First-principles data

* Ti4TaN4 [I4/m], (100) surface, 13.3 Å film: HISS electron work function 2.8 eV
* Zr3MoAl2N2 (11-20) surface [P3m1], 7.9 Å film: DFT (PBEsol) electron work function 3.3 eV
* W2Al, (11-20) film, about 13 Å thick ({110} on the underlying cubic axes), with Pt for the outermost Al: WC electron work function 5.2 eV
* MgAgAs-type LuPtSb (110) surface, 11.4 Å film: r2SCAN meta-GGA electron work function 3.8 eV